First-principles data

Tl₄As₂O₇ [P-3m1] by r2SCAN => splitting of the top two valence bands 0.21 eV
Co₂Ti₃P₆TeO₂₄ [R3] by r2SCAN+U => calculated smallest direct gap 0.90 eV, calculated band gap with SOC 0.90 eV
Mg3RhAg2 [P4/mmm] by r2SCAN => ε″ (interband, 0.5 eV) 90, ε″ (interband, 0.75 eV) 57, ε″ (interband, 1 eV) 26, ε″ (interband, 1.25 eV) 25, ε″ (interband, 1.5 eV) 17, ε″ (interband, 2 eV) 9.8
Pd(NO₃)₂ [P2₁/c] by r2SCAN+rVV10 shifted to the HSE06 gap => long-wavelength refractive index 1.93, electronic contribution to the dielectric constant 3.71, 589 nm refractive index 1.99, long-wavelength Δn 0.130, birefringence at a wavelength of 589 nm 0.148, Abbe value 19
Co₄Sb₃As [Pmm2] by r2SCAN => As-site Vzz 5.29 ×10²¹ V/m², electric field gradient asymmetry η at the arsenic nucleus 0.09, magnitude of the As quadrupole coupling constant 39.8 MHz, max. NQR freq. (As) 19.9 MHz
La₈CoRh₂ [C2/m] by r2SCAN => logarithmic volume derivative of the magnetic moment 4.27, bulk modulus under hydrostatic loading 24.9 GPa
La6SbP2Se3 [C2/m] by r2SCAN+rVV10 => calculated band gap 0.00 eV
Sc₆C₂AsS₃ [C2/m] by r2SCAN => Sc–C nearest-neighbor distance 2.31 Å, Sc–S nearest-neighbor distance 2.54 Å, Sc–As nearest-neighbor distance 2.59 Å